Simulation summary

compound & symmetry & system & functional & result & experiment \\
\hline
antifluorite dilithium sulfide & - & neutral lithium vacancy, 48-atom cell & PBEsol+D3(BJ) & calculated largest energy gap near the Fermi level 4.144 eV; calculated energy of the lowest unoccupied state relative to the highest occupied state 0.000 eV & - \\
CuBiOTe & P4/nmm & (100) surface, 4.0 Å film & PBEsol & E_surf 0.4 J/m² & - \\
tetragonal hafnium(IV) oxide(100) surface & - & 5.3 Å film & r²SCAN & E_vac − E_CBM 1.8 eV & HfO2 (phase not stated): electron affinity = 2.7 eV \\
CsBaI3 & Pnma & (001) surface, 10.1 Å film & PBEsol & ionization energy 5.6 eV & - \\